Calculated properties

Sc8Te3 (C2/m, #12) by r²SCAN -> saturation magnetic polarisation Js 0.008 T, spin polarisation at the Fermi level -6 %
Ba4CaCu2V4F28 (C2, #5) by r²SCAN+U -> saturation magnetic polarisation Js 0.085 T
TlCuGaF6 (C2) by r²SCAN -> saturation magnetic polarisation Js 0.080 T
Co3Sn2 (R-3m) by r²SCAN -> saturation magnetic polarisation Js 0.68 T, spin polarisation at the Fermi level -25 %
Ba2CaCuNi2F14 (Cc, #9) by r²SCAN+U -> saturation magnetic polarisation Js 0.045 T
La2Co3Sn (R-3m) by r²SCAN -> saturation magnetic polarisation Js 0.37 T, spin polarisation at the Fermi level -8 %
Ag3PuBr2F6 (C2/m, #12) by r²SCAN+U -> saturation magnetic polarisation Js 0.15 T
MoCrCoIr (Pmmm) by r²SCAN -> saturation magnetic polarisation Js 0.14 T, spin polarisation at the Fermi level 3 %